When an O atom (bonded to 2 Ga and 1 Zn; 3.79 Å from the defect) at interstitial H (charge -1; as a hydroxyl; nearest metals Zn at 2.5 Å, In at 2.8 Å, Ga at 2.9 Å, In at 2.9 Å and Ga at 3.5 Å) in amorphous InGaZnO4 of low density (4.75 g/cm³) is calculated with LAK on r2SCAN geometries (remark: such values missed their lab check; a learned potential made the glass; it may ionize in a larger cell; metals trap two of the electrons, and in HSE06 such forms are almost never as stable as charge +1; includes a lasting rearrangement of the glass), the ¹⁷O C_Q is 4.82 MHz.